Q: What does r2SCAN+rVV10 give for the etch step (*Si)2(*SiCl)SiCl + NH3(g) → (*Si)2(*SiCl)Si(NH2) + HCl(g) (NH3 replacing Cl) on dimerized Si(100)-(2×1) with one terminal Si-Cl bond per dimer atom (1.18 nm² slab model) (remark: the saddle covers only a later part of the step)?
A: The Si-N distance at the transition state (a bond that the reaction forms) is 1.77 Å, the Cl-H distance at the transition state (a bond that the reaction forms) is 1.38 Å, the nitrogen–hydrogen separation in the transition state for the bond that breaks is 1.56 Å and the silicon–chlorine separation in the transition state for the bond that breaks is 4.00 Å.

Task: estimate the r2SCAN+rVV10 result for the reaction SiH3(NiPr2) → SiH3* + NiPr2* (dissociative adsorption) on bare Ru(0001) facet (lateral cell area of 1.01 nm²) (remark: other bonds change too).
Answer: transition-state interatomic distance of the Si–N bond broken in the reaction 2.69 Å and lower bound on the imaginary mode frequency at the first-order saddle point 221 1/cm

Q: What does r2SCAN+rVV10 give for the reaction SiMe3(NMe2) → SiMe3* + NMe2* (dissociative adsorption) on bare Cu(111) facet (lateral cell area of 0.88 nm²)?
A: The transition-state interatomic distance of the Si–N bond broken in the reaction is 2.42 Å and the lower bound on the imaginary mode frequency at the first-order saddle point is 149 1/cm.

Task: estimate the r2SCAN+rVV10 result for the reaction SiH2(NEt2)2 → SiH2(NEt2)* + NEt2* (SiH2(NEt2)2 = bis(diethylamino)silane) on W (110), bare (slab cell with a surface area of 1.13 nm²) (remark: crowded by its periodic images).
Answer: Si–N separation at the saddle point for the bond that breaks 2.49 Å and lower bound on the saddle-point imaginary frequency 154 1/cm